{"formula": "SnSi3", "sg": "P3m1", "case": "-1.6% uniaxial strain along [11-20]", "xc": "PBEsol", "calculated VBM–CBM gap [eV]": 0.0}
{"formula": "CaYGaO4", "sg": "#107", "xc": "revPBE", "calculated smallest valence-to-conduction band gap at the same k-point [eV]": 4.344}